Computed values

[r²SCAN] one additional F atom incorporated in an amorphous Ru70Ta30 matrix, in one cell, at the most stable site, with nearby atoms Ta 2.22, Ta 2.28, Ta 2.29, Ta 2.29, Ru 2.41 Å away, without zero-point energy (remark: not checked against measurements; a most stable site has a host atom moved to another place, and a lower one may have been missed; a learned potential made the glass): solution energy at the most stable site (per atom, from F2 gas) = -2.15 eV
[HSE06//r2SCAN+rVV10] O/H-Ge(111) (one H atop every surface Ge, 14.4 O per nm²), reaction H2O(g) → O(surface) + H2(g), A = 1.25 nm² per surface cell (remark: r2SCAN+rVV10 missed its lab check on metals; a rebuilt layer, which a real surface needn't reach): mean reaction energy (from zero up to this coverage) = 0.21 eV
[transition-state theory on HSE06-D3(BJ)//r2SCAN+rVV10 with a CCSD(T) cluster correction] 4H-SiC(0001) with a monolayer of H (one on each outermost Si atom), etch step (*C)3Si• + HCl(g) → (*C)3SiCl + H(g) (the dangling bond taking Cl from HCl), 0.98 nm² slab model (remark: this method missed its lab check on barriers; on the hexagonally stacked one of this polytype's two terraces; semilocal DFT tends to lower or remove radicals' barriers): log10 of the rate of crossing the barrier in s⁻¹ (from the gas at 1 Torr, per free site, 25 °C) = -2.8, log10 of the rate of crossing the barrier in s⁻¹ (from the gas at 1 Torr, per free site, 250 °C) = -0.2, log10 of the rate of crossing the barrier in s⁻¹ (from the gas at 1 Torr, per free site, 600 °C) = 1.4, log10 of the rate constant of crossing the barrier in s⁻¹ (from the adsorbed state, 25 °C) = 3.9
[r²SCAN] NbN in P-6m2, Fe migration by the vacancy mechanism, on Nb's site, paired with a vacancy of Nb, rich limits set by the pure elements or spontaneous vacancies, ignoring other compounds (remark: this method missed its lab check; diffusion in real samples may be far faster): activation energy of diffusion with equilibrium vacancies (Nb-rich) = 5.98 eV, activation energy of diffusion with equilibrium vacancies (N-rich) = 3.32 eV